At the DFT (LDA) level, cabriite (Pd₂CuSn) shows a D(E) averaged from about 0.4 eV below to about 0.4 eV above E_F of 0.469 states/eV per atom.